Calculated properties

Task: estimate the r2SCAN+D3(BJ) result for a two-dimensional (2D) nanosheet of monoclinic In₃Se₂S (Cm, monoclinic) (thickness of 2 layers).
Answer: cleavage energy 0.26 J/m²